At the DFT (PBE) level, Ga2Al3As5 [R3m] shows a unit cell dimension a of 4.059 Å, a c lattice constant of 49.67 Å, a theoretical density of 4.182 g cm⁻³, a mean nearest-neighbour distance of 2.483 Å, a smallest first-neighbour distance of aluminum of 2.481 Å and a longest Al bond length in the first coordination shell of 2.485 Å.
At the GW (G₀W₀@PBE) level, Ca₂ZrSnO₆ [P4/mmm] (at the lattice parameters of Pb₂ZrSnO₆) shows a calculated electronic band gap of 3.56 eV.